Calculated properties

Calculations on Pd₂ZrCa in P4/mmm with r2SCAN meta-GGA yield an interband part of Im ε(ω) at a photon energy of 0.5 eV of 28, an interband part of Im ε(ω) at a photon energy of 0.75 eV of 32, an interband part of Im ε(ω) at a photon energy of 1 eV of 37, an interband part of Im ε(ω) at a photon energy of 1.25 eV of 26, an interband part of Im ε(ω) at a photon energy of 1.5 eV of 17 and an interband part of Im ε(ω) at a photon energy of 2 eV of 10.